Calculated properties

formula, space group, theory, cell volume per atom [Å³ per atom]
Cu-Ni-In compound CuNi5In2, Amm2, SevenNet-l3i5 (machine-learned potential), 13